Calculated properties

crystal	system	functional	zero-point energy [eV]	lowest harmonic wavenumber [cm-1]	highest harmonic wavenumber [cm-1]
gaseous AlCl2(SMe)	name: dichloro(methanethiolato)aluminium	ωB97X-D3(BJ)	1.175	50	3191